Crystal & Space group & System & Theory & Remark & CBM effective mass [m_0] \\
\hline
Pt2S2SeSnTe3 & - & ultrathin sheet, uniaxial Δa/a0 = +1.2%, with a the shortest lattice vector & DFT (PBEsol) & - & 0.96 \\
SSeSn2 & P2_1/m & - & TASK & doubtful & 0.26 \\
SeTeZn2 & P3m1 & - & r2SCAN meta-GGA & - & 0.13 \\
cubic perovskite Br3CsSn & - & +1% equibiaxial strain in (110), other strain components zero & GLLB-SC & - & 0.18 \\
CuH12N2O6Sn & P-1 & -3% isotropic strain within the (100) plane & PBEsol+D3 & - & 2.87 \\
Cl6Cs2PbSn & P4/mmm & - & DFT (PBEsol) & - & 0.24 \\
GeN4Si2 & P2_1/m & - & DFT (PBE) & - & 0.42 \\
GaIn3Se4 & P3m1 & - & PBE+D3(BJ) & - & 0.08 \\
AsBiF12Li2 & P-1 & -0.8% isotropic strain within the (001) plane & DFT (PBE) & doubtful & 2.02 \\
O6ScSn2Ta & P4/mmm & - & DFT (PBE) & - & 0.25 \\
GeMg4O8Sn & P3m1 & - & DFT (PBEsol) & - & 0.36 \\
Mo4S7Se & P3m1 & -1.5% biaxial strain in the (0001) plane, other dimensions held & GFN1-xTB (tight binding) & doubtful: it relaxed to a cell whose proportions differ from the given one's by over 8% & 0.85 \\
HgMgTe4Zn2 & P-4m2 & -1.5% axial strain in the [100] direction & DFT (PBEsol) & - & 0.06 \\
BCu2GaS4 & I-4 & - & vdW-DF-cx & doubtful & 0.25 \\
Ag2H6O10SSe & P1 & - & DFT (PBEsol) & - & 0.59 \\
BaGeHgSe4 & Ama2 & - & LAK & - & 0.47 \\
GeO & Pmn2_1 & - & DFT (PBE) & - & 0.40 \\
LiNbO3-type GeO3Zn & - & +2% isotropic strain within the (0001) plane & r2SCAN+D3(BJ) & - & 0.23 \\
GaInSe2 & - & ultrathin sheet & DFT (PBE) & - & 0.16 \\
Br4SnSr & P4/nmm & under 4 GPa & r2SCAN+rVV10 & - & 0.48 \\
NbO6Rb2Ta & Pmm2 & under 20 GPa & DFT (PBEsol) & - & 0.36 \\
Cu2GaInO4 & P-3m1 & - & rev-vdW-DF2+U & - & 0.40 \\
CdMgSe2 & Cm & - & DFT (PBEsol) & - & 0.12 \\
demicheleite-(I) (BiSI) & Pnma & -1.5% uniaxial strain along [100] & r2SCAN+D3(BJ) & - & 0.36 \\
Hf2O8TiZr & Cm & under 2 GPa & r2SCAN meta-GGA & - & 1.14 \\
InN4Sc2Y & I4/mmm & - & r2SCAN+rVV10 & - & 0.35 \\
Ba3Nb2O9Sn & P-3m1 & under +1.5% shear between [11-20] and [1-100] & DFT (PBEsol) & doubtful & 1.22 \\
BN2Sc & Cm & -2% isotropic strain within the (001) plane & DFT (PBE) & - & 0.75 \\
CdO4SnZn2 & Pm & - & DFT (PBE) & - & 0.49 \\
Mg6Se7Zn & R-3m & - & DFT (PBE) & - & 0.32 \\
Mo4SSe7 & Pm & +3% equibiaxial strain in (001), other strain components zero & r2SCAN+D3(BJ) & - & 0.63 \\
Cr2GeO4F2 & Pnma & on the lattice of V2GeO4F2 & r2SCAN+rVV10 & - & 1.45 \\